DFT results

| compound | space group | case | functional | result |
|---|---|---|---|---|
| W3Mo4 | No. 12 | (110) slab, 8.6 Å thick layer | r2SCAN | density of states within about 0.2 eV of the Fermi level 0.797 states/eV per atom |
| SrSi2 | P-3m1 | - | PBEsol | density of states within about 0.2 eV of the Fermi level 0.232 states/eV per atom; mean Fermi velocity 6.231 10⁵ m/s; shear modulus (Hill average) 35.05 GPa; Young's modulus (Hill average) 87.83 GPa; elastic constant C11 130.8 GPa; elastic constant C12 50.13 GPa |